H2 adsorbed on Ru(0001) precovered with 1.3 dmbd per nm², 1.59 nm² cell, dmbd: 2,3-dimethylbutadiene by rev-vdW-DF2 (remark: this method missed its lab check on clean surfaces; it may split as it lands; the clean surface's cell may differ in width) => shift in adsorption energy vs. the clean surface (positive if weaker) 0.05 eV
adsorbed NH2NH on Mo(110) (cyclopentadienyl precoverage 2.3 nm⁻²), 1.75 nm² cell by optB88-vdW//rev-vdW-DF2 (remark: the same calculation in rev-vdW-DF2 missed its lab check on clean surfaces; the clean surface's cell may differ in width) => shift in adsorption energy vs. the clean surface (positive if weaker) 0.25 eV
NH2 adsorbed on Ir(111) precovered with 1.2 (EtCp) per nm², 1.61 nm² cell by RPBE//rev-vdW-DF2 (remark: the same calculation in rev-vdW-DF2 missed its lab check on clean surfaces; the clean surface's cell may differ in width) => shift in adsorption energy vs. the clean surface (positive if weaker) 0.19 eV
MoOCl4 adsorbed on Si-terminated tetragonal MoSi2(112) precovered with 16.9 Si per nm², 1.24 nm² cell by r2SCAN+rVV10//rev-vdW-DF2 (remark: the same calculation in rev-vdW-DF2 missed its lab check on clean surfaces; the surface itself rearranges; the layer rearranges into a lower form than its reference; it may split as it lands; the layer has a lower arrangement that the search missed) => shift in adsorption energy vs. the clean surface (positive if weaker) 0.17 eV
Me-amd adsorbed on Al/Ni-terminated NiAl(110) precovered with 4.9 CN per nm², 1.64 nm² cell, Me-amd: N,N'-dimethylacetamidinate by r2SCAN+rVV10//rev-vdW-DF2 (remark: the same calculation in rev-vdW-DF2 missed its lab check on clean surfaces; the clean surface's cell may differ in width) => shift in adsorption energy vs. the clean surface (positive if weaker) -0.36 eV
Ni(acac)2 adsorbed on Ni/Si-terminated NiSi(111) precovered with 2.6 Si per nm², 1.54 nm² cell, acac: acetylacetonate by rev-vdW-DF2 (remark: this method missed its lab check on clean surfaces; it binds differently on the clean surface) => shift in adsorption energy vs. the clean surface (positive if weaker) 0.77 eV
Al(CH3)2Cl adsorbed on Al-terminated γ-TiAl(110) precovered with 8.8 Cl per nm², 1.37 nm² cell by optB88-vdW//rev-vdW-DF2 (remark: the same calculation in rev-vdW-DF2 missed its lab check on clean surfaces; the surface itself rearranges; the layer rearranges into a lower form than its reference; an adsorbed state may be short-lived; the search may have missed a lower arrangement of the layer; may include a further rebuilding of the surface; the layer is metastable; it binds differently on the clean surface) => shift in adsorption energy vs. the clean surface (positive if weaker) 0.78 eV
Si-precovered Rh(111) (15.9 Si per nm²) with adsorbed CH3C(O)CHC(CH2)O, 1.57 nm² cell by r2SCAN+rVV10//rev-vdW-DF2 (remark: the same calculation in rev-vdW-DF2 missed its lab check on clean surfaces; the slab's lower magnetic state isn't used; the clean surface's cell may differ in width) => shift in adsorption energy vs. the clean surface (positive if weaker) -0.17 eV
Ti(N(CH3)2)2Cl2 adsorbed on Si-terminated C54-TiSi2(111) precovered with 17.6 Si per nm², 1.36 nm² cell by optB88-vdW//rev-vdW-DF2 (remark: the same calculation in rev-vdW-DF2 missed its lab check on clean surfaces; the surface itself rearranges; the layer rearranges into a lower form than its reference; the layer has a lower arrangement that the search missed; the search may have missed a lower arrangement of the layer; it binds differently on the clean surface) => shift in adsorption energy vs. the clean surface (positive if weaker) 0.83 eV
RuO4 on C2H5-covered, Al-terminated RuAl(100) (C2H5 coverage 4.7 nm⁻²), 1.07 nm² cell by optB88-vdW//rev-vdW-DF2 (remark: the same calculation in rev-vdW-DF2 missed its lab check on clean surfaces; the layer rearranges into a higher form than its reference, and a lower one may exist; the surface itself rearranges) => shift in adsorption energy vs. the clean surface (positive if weaker) 1.86 eV
Cu(dmap)2 adsorbed on Al-terminated θ-CuAl2(001) precovered with 5.5 CH3 per nm², 1.83 nm² cell, dmap: 1-dimethylamino-2-propoxide by optB88-vdW//rev-vdW-DF2 (remark: the same calculation in rev-vdW-DF2 missed its lab check on clean surfaces; the surface itself rearranges; the layer rearranges into a higher form than its reference, and a lower one may exist; it binds differently on the clean surface) => shift in adsorption energy vs. the clean surface (positive if weaker) 0.88 eV